DFT results

formula & space group & case & functional & remark & result \\
\hline
smithsonite (ZnCO3) & R-3c & -1% biaxial strain in the (11-20) plane & PBEsol & - & strain energy 1.264 meV/atom; mean in-plane stress (negative in compression) -2.211 GPa \\
kesterite Cu$_2$ZnSnS$_4$ & - & -4.5% uniaxial deformation along [001] & vdW-DF-cx & - & strain energy 5.683 meV/atom; stress along the uniaxial loading direction (positive for tension) -1.884 GPa \\
3R-WS$_2$ & - & -1.2% uniaxial deformation along [1$\bar{1}$00] & PET-OMAD-S+D3(BJ) (machine-learned potential) & - & strain energy 2.024 meV/atom; stress along the uniaxial loading direction (positive for tension) -3.170 GPa \\
ε-Bi2O3 & Pccn & +1.5% biaxial strain in the (100) plane & MACE-MPA-0 (machine-learned potential) & doubtful: it relaxed to a cell whose proportions differ from the given one's by over 8% & strain energy 2.215 meV/atom; mean in-plane stress (negative in compression) 1.139 GPa \\
SiGe & Fmmm & -1.5% (001) biaxial strain & PET-OMAD-S (machine-learned potential) & - & strain energy 4.356 meV/atom; mean in-plane stress (negative in compression) -2.101 GPa \\
MgZn$_2$O$_3$ & I4/mmm & -0.8% (001) biaxial strain & rigid-ion Morse (force field) & - & strain energy 1.308 meV/atom; mean in-plane stress (negative in compression) -2.896 GPa \\
Na$_2$LaBiS$_4$ & P2/m & +1% uniaxial deformation along [100] & r2SCAN & - & strain energy 0.378 meV/atom; stress along the uniaxial loading direction (positive for tension) 0.485 GPa \\
ScIn$_2$AlN$_4$ & R3m & (0001) in-plane biaxial strain of +2%, no out-of-plane cell relaxation & PBEsol & - & strain energy 12.99 meV/atom; mean in-plane stress (negative in compression) 9.321 GPa \\
HfTa$_2$WO$_{10}$ & P4mm & [110], [001] shear strain component = +1.8% & PBEsol & - & strain energy -0.113 meV/atom; shear stress 0.100 GPa \\
Be$_2$HgZnSe$_4$ & Cm & [100], [010] shear strain component = +1.8% & MACE-MPA-0 (machine-learned potential) & - & strain energy 0.509 meV/atom; shear stress 0.411 GPa \\
alpha′-Ag3In & Pm-3m & +3.38% shear strain between [001] and [110] & r2SCAN & doubtful & strain energy 0.680 meV/atom \\
InGa$_3$Te$_3$Se & P3m1 & +0.75% (0001) biaxial strain & r2SCAN+D3(BJ) & - & strain energy 0.975 meV/atom; mean in-plane stress (negative in compression) 0.680 GPa \\